Q: What does r2SCAN with spin–orbit coupling give for Li2Tl3Br5 (space group Immm)?
A: The SOC-induced valence-band spin splitting is 0.00 meV, the coefficient α of the SOC-induced valence-band spin splitting is 0.00 eV Å, the conduction-band spin splitting is 0.00 meV and the conduction-band spin-splitting coefficient α is 0.00 eV Å.

Task: estimate the r2SCAN with spin–orbit coupling result for NaCaVO4 (space group Cmcm).
Answer: SOC-induced valence-band spin splitting 0.00 meV, coefficient α of the SOC-induced valence-band spin splitting 0.00 eV Å, conduction-band spin splitting 0.00 meV and conduction-band spin-splitting coefficient α 0.00 eV Å

Task: estimate the r2SCAN with spin–orbit coupling result for Rb4Au2O (space group I4/mmm).
Answer: SOC-induced valence-band spin splitting 0.00 meV, coefficient α of the SOC-induced valence-band spin splitting 0.00 eV Å, conduction-band spin splitting 0.00 meV and conduction-band spin-splitting coefficient α 0.00 eV Å

Task: estimate the r2SCAN with spin–orbit coupling result for Cs2NaIF6 (space group P-1).
Answer: SOC-induced valence-band spin splitting 0.00 meV, coefficient α of the SOC-induced valence-band spin splitting 0.00 eV Å, conduction-band spin splitting 0.00 meV and conduction-band spin-splitting coefficient α 0.00 eV Å

Q: What does r2SCAN with spin–orbit coupling give for CsPSeS2 (space group Immm)?
A: The SOC-induced valence-band spin splitting is 0.00 meV, the coefficient α of the SOC-induced valence-band spin splitting is 0.00 eV Å, the conduction-band spin splitting is 0.00 meV and the conduction-band spin-splitting coefficient α is 0.00 eV Å.

Task: estimate the r2SCAN with spin–orbit coupling result for Bi4ZnO9 (space group P2/c).
Answer: SOC-induced valence-band spin splitting 0.00 meV, coefficient α of the SOC-induced valence-band spin splitting 0.00 eV Å, conduction-band spin splitting 0.00 meV and conduction-band spin-splitting coefficient α 0.00 eV Å

Q: What does r2SCAN with spin–orbit coupling give for BiCdVO5 (space group Pna21)?
A: The SOC-induced valence-band spin splitting is 3 meV, the conduction-band spin splitting is 32 meV and the conduction-band spin-splitting coefficient α is 0.35 eV Å.

Task: estimate the r2SCAN with spin–orbit coupling result for B5H11 (space group P21/c).
Answer: SOC-induced valence-band spin splitting 0.00 meV, coefficient α of the SOC-induced valence-band spin splitting 0.00 eV Å, conduction-band spin splitting 0.00 meV and conduction-band spin-splitting coefficient α 0.00 eV Å

Task: estimate the r2SCAN with spin–orbit coupling result for K2Mg3GeAs4 (space group C222).
Answer: SOC-induced valence-band spin splitting 35 meV and conduction-band spin splitting 3 meV

Task: estimate the r2SCAN with spin–orbit coupling result for RbGaSiO4 (space group P31c).
Answer: SOC-induced valence-band spin splitting 0.00 meV and conduction-band spin splitting 0.00 meV

Task: estimate the r2SCAN with spin–orbit coupling result for Ba2WMoO8 (space group I-4).
Answer: SOC-induced valence-band spin splitting 0.00 meV and conduction-band spin splitting 0.00 meV

Q: What does r2SCAN with spin–orbit coupling give for KCuSeBr6 (space group C2)?
A: The SOC-induced valence-band spin splitting is 34 meV and the conduction-band spin splitting is 140 meV.

Q: What does r2SCAN with spin–orbit coupling give for CsKB2Br8 (space group P-3)?
A: The SOC-induced valence-band spin splitting is 0.00 meV, the coefficient α of the SOC-induced valence-band spin splitting is 0.00 eV Å, the conduction-band spin splitting is 0.00 meV and the conduction-band spin-splitting coefficient α is 0.00 eV Å.

Q: What does r2SCAN with spin–orbit coupling give for C8H9N3O2 (space group P-1)?
A: The SOC-induced valence-band spin splitting is 0.00 meV, the coefficient α of the SOC-induced valence-band spin splitting is 0.00 eV Å, the conduction-band spin splitting is 0.00 meV and the conduction-band spin-splitting coefficient α is 0.00 eV Å.

Task: estimate the r2SCAN with spin–orbit coupling result for Ba3ZnTiWO9 (space group P63mc).
Answer: SOC-induced valence-band spin splitting 0.00 meV and conduction-band spin splitting 0.00 meV

Q: What does r2SCAN with spin–orbit coupling give for KHg(OCN)3 (space group Pnma)?
A: The SOC-induced valence-band spin splitting is 0.00 meV, the coefficient α of the SOC-induced valence-band spin splitting is 0.00 eV Å, the conduction-band spin splitting is 0.00 meV and the conduction-band spin-splitting coefficient α is 0.00 eV Å.